First-principles data

Crystal & System & Functional & Remark & Result \\
\hline
β-phase Ga2O3 (010) facet with a hydroxyl layer of 5.8 terminally bound and 5.8 bridge-bonded OH per nm² & O atom (in ClMoO2; bonded to Mo) of the adsorbed product of the step O-H* + MoO2Cl2 → O-MoO2Cl* + HCl, θ = 0.73 nm⁻² & HSE06 ΔSCF on r2SCAN+rVV10 geometries & its lab check passed, but had no case like this; the product may have lower forms & core-level O 1s binding energy (from the vacuum level of the adsorbate-free surface, calibrated to one measured line) 536.30 eV; core-level O 1s binding-energy shift (relative to the substrate's own line) 0.55 eV \\
bare amorphous InGaZnO4 & surface O atom (bonded to H, Ga and In; donating an H bond to O; 0.3 Å below the adsorbate-free surface's top heavy atom) beside reacted HBr (split into Br (on Zn) and H (on O)), coverage 0.86 per nm² & r2SCAN ΔSCF on r2SCAN+rVV10 geometries & its lab check passed, but had no case like this; one small patch, and a learned potential made the glass; other products may be lower & core-level O 1s binding energy (from the vacuum level of the adsorbate-free surface, calibrated to one measured line) 538.31 eV; core-level O 1s binding-energy shift (relative to the substrate's own line) 2.27 eV; initial-state part of the O 1s shift (relative to the substrate's own line) 1.36 eV; final-state (screening) part of the O 1s shift (relative to the substrate's own line) 0.91 eV \\
bare, unpassivated (-111) surface of the monoclinic polymorph of ZrO2 & surface O atom (bonded to 3 Zr, and to Hf of the adsorbate; 0.4 Å below the adsorbate-free surface's top heavy atom) beside intact adsorbed Hf(NMe2)4, θ = 0.75 nm⁻² & r2SCAN ΔSCF on r2SCAN+rVV10 geometries & its lab check passed, but had no case like this & core-level O 1s binding energy (from the vacuum level of the adsorbate-free surface, calibrated to one measured line) 535.01 eV; core-level O 1s binding-energy shift (relative to the substrate's own line) -0.14 eV; initial-state part of the O 1s shift (relative to the substrate's own line) -0.09 eV; final-state (screening) part of the O 1s shift (relative to the substrate's own line) -0.05 eV \\
hydroxyl-covered monoclinic HfO2(-111) with OH densities of 2.3 nm⁻² (terminal) and 2.3 nm⁻² (bridging) & surface O atom (bonded to 3 Hf, and to Hf of the adsorbate; 1.2 Å below the adsorbate-free surface's top heavy atom) beside the adsorbed product of the step O-Hf(NMe2)3* + O3 → O-Hf(NMe2)2(NMeCH2-OOOH)* (earlier: Hf(NMe2)4 binds at O-H and loses NMe2 as HNMe2), θ = 0.76 nm⁻² & PBEsol ΔSCF on r2SCAN+rVV10 geometries & its lab check passed, but had no case like this; the product may have lower forms & core-level O 1s binding energy (from the vacuum level of the adsorbate-free surface, calibrated to one measured line) 535.13 eV; core-level O 1s binding-energy shift (relative to the substrate's own line) -0.22 eV \\